cyclo[C(CH3)(NCH3)N(CH3)Si] surface species on ruthenium (10-11)
functional: rev-vdW-DF2
remark: a pose with a barely broken bond is lower; some starts fell apart, so it may be short-lived
Si-N bond length within the adsorbate: 1.72 Å